PET-MAD-S 1.6 (machine-learned potential) run on ordered Sc₂As₀.₅Sb₀.₅Bi (P2/m, No. 10) finished: bulk modulus = 64 GPa
r²SCAN run on CdLiRbTe₂ (I4̄m2, No. 119) finished: density = 4.663 g/cm³, mean distance to the nearest neighbour = 3.071 Å, lattice constant a = 4.605 Å, lattice constant c = 15.45 Å, mean distance from the Te site to its 4 nearest neighbours = 2.862 Å
r²SCAN run on BaAg2Br8 (I422) (remark: doubtful: it relaxed to a cell whose proportions differ from the given one's by over 8%) finished: elastic constant C13 = 11.46 GPa, elastic constant C33 = 22.27 GPa, elastic constant C44 = 1.15 GPa, Poisson's ratio (Hill average) = 0.398
HSE06+BSE run on ordered SrBr₀.₅Cl₁.₅ (P4̄m2, No. 115) finished: refractive index at 589 nm with excitons = 1.908
r²SCAN run on ordered PbCdS₀.₅Se₁.₅ (Pm, No. 6) finished: volume = 25.4 Å³ per atom
HSE06 run on ordered YSc₀.₅In₀.₅N₂ (Cmmm, No. 65), -3% uniaxial strain along [010] finished: volume = 13.1 Å³ per atom
GGA-PBEsol run on ZnSnF₆ (zinc hexafluorostannate) (R3̄, No. 148), -1.5% biaxial strain in the (0001) plane finished: lowest optical phonon at the zone centre (negative if imaginary) = 113.0 cm⁻¹, mean electronic relative permittivity = 2.423, long-wavelength refractive index (mean over directions) = 1.557, birefringence (extraordinary less ordinary index) = 0.018
r²SCAN run on CePdSb (P6₃/mmc, No. 194) finished: density of states within about 0.2 eV of the Fermi level = 0.483 states/eV per atom, spin polarisation near the Fermi level = 62.71 %, largest spin moment on one atom = 0.999 μB [measured: CePdSb (phase not stated): ordered moment = 0.9 μB (for Ce, low temperature)]
HSE06 run on ordered ZnSe₀.₄S₀.₄Te₀.₂ (Imm2, No. 44) (remark: doubtful: it includes the strain energy of another functional's geometry) finished: energy of mixing from Zn5Se4Te and Zn5S4Te in the Imm2 structure = 4.440 meV/atom
mBEEF run on Ag8B3C (Pm-3m) finished: calculated band gap = 0.00 eV
GGA-PBEsol run on Mg2ZnO3 (Immm) finished: formation energy = -1.92 eV per atom
SG4 run on TiAl (titanium monoaluminide) (P6̄m2, No. 187) finished: calculated band gap = 0.00 eV [measured: TiAl (phase not stated): band gap = 0 eV (metallic, no gap)]
PET-OMat-S (machine-learned potential) run on Ag₂RhZn₄ (I4/mmm, No. 139) finished: formation energy = -0.17 eV per atom
HSE06 run on Hf₂Y (R3̄m, No. 166) finished: lowest optical phonon at the zone centre (negative if imaginary) = 82.73 cm⁻¹
GGA-PBEsol run on Ag2HgPbSe2Te2 (Fmm2) finished: volume = 30.8 Å³ per atom
rMS-RPBEl run on ordered Zr₀.₅Ti₀.₅Ta₂Mo₃ (C2/m, No. 12) finished: density of states within about 0.4 eV of the Fermi level = 1.016 states/eV per atom